Computed values

NbTlOF4 (space group C2, monoclinic) was studied in HSE06, where its calculated widest band gap in the vicinity of the Fermi level equals 4.944 eV and its calculated energy of the lowest unoccupied state relative to the highest occupied state equals 4.944 eV.
Within EAM (force field), the Ta-W-Mo compound TaWMo2 (space group P4/mmm, tetragonal) is found to have an elastic stiffness coefficient c44 of 115.7 GPa, a polycrystalline Poisson's ratio ν (Hill average) of 0.311, an isotropic aggregate VP of 5.356 km/s, an isotropic aggregate VS of 2.804 km/s and a Debye characteristic temperature from elastic data of 368.6 K.
The point defect Zr(Sc) (site 3 of 3) in Y2Sc3In2N7 (yttrium scandium indium nitride) (space group R3m, rhombohedral) (1 in 9) was studied in PBEsol (remark: doubtful: it relaxed to a cell whose proportions differ from the given one's by over 8%), where its substitutional energy equals -0.04 eV.
Within LDA, WSTe(0 0 1) surface (space group F-43m, cubic) (15.2 Å film) is found to have a work function Φ of 4.90 eV.
Sn substituting for Ga in IrGa4Al (space group I4/mcm) (1 in 16) was studied in r2SCAN, where its cell length a equals 6.487 Å, its length of lattice vector c equals 9.641 Å, its doped-site bond distance d_avg, averaged over the 9 nearest neighbours equals 2.874 Å and its atomic volume change ΔΩ/Ω0 equals 1.832 %.
Within LDA, the (001) surface of Zr2Sn (space group Pnma) (4.6 Å film) is found to have a work function Φ of 4.17 eV.
Sn2PtS6 (tin platinum sulfide) (space group C2/m, monoclinic) was studied in LAK (remark: doubtful: it includes the strain energy of another functional's geometry), where its formation energy equals -0.50 eV/atom.
Within r2SCAN, the point defect As(Te) (q = 0) (site 2 of 2) in TlAsTe2 (space group R3m, rhombohedral) (28-atom cell, from the pure elements) is found to have a formation enthalpy of 0.73 eV.
A neutral I vacancy (site 2 of 3) in N2H3I3 (space group P21/m) (32-atom cell) was studied in rVV10 (remark: doubtful: the cell isn't fully relaxed), where its net μ_spin per cell equals 1 μB and its largest local spin magnetic moment μ_spin equals 0.522 μB.
An isolated sheet of ordered NiSe0.5S1.5 was studied in PBEsol, where its electron affinity equals 5.09 eV.
Within PBEsol, a (11-20)-oriented surface of Cs2TcF6 (cesium technetium fluoride) (space group P-3m1, trigonal) (6.2 Å film) is found to have an E_surf of 0.26 J/m2.
In6N3PAs2 (space group P31m, trigonal) was studied in r2SCAN, where its density of states within about 0.4 eV of the Fermi energy equals 0.126 states/eV per atom.
Within PET-OMAD-S (machine-learned potential), a neutral Mg-on-Y antisite in D019 Mg3Y (space group P63/mmc) (24-atom cell, Y-rich) is found to have a formation enthalpy of 0.90 eV.
The point defect Vac(Zn) (q = 0) (8-fold site) in Y-Zn-Al compound Y3Zn9Al2 (space group C2/m, monoclinic) (28-atom cell, from the pure elements) was studied in HSE06 (remark: doubtful: it includes the strain energy of another functional's geometry), where its formation enthalpy equals 1.82 eV.
Within SCAN0, ordered AlAs0.75Sb0.25 (space group Cm, monoclinic) is found to have a calculated widest band gap in the vicinity of the Fermi level of 2.613 eV and a calculated energy of the lowest unoccupied state relative to the highest occupied state of 2.613 eV.
A (1 0 0)-oriented surface of K2NaNbO4 (potassium sodium niobium oxide) (space group I-4, tetragonal) (11.4 Å film) was studied in PBEsol, where its E_vac − E_VBM equals 4.94 eV.